compound  space group  functional  D_calc [g cm⁻³]
BiRbS2  R-3m, no. 166  DFT (LDA)  5.51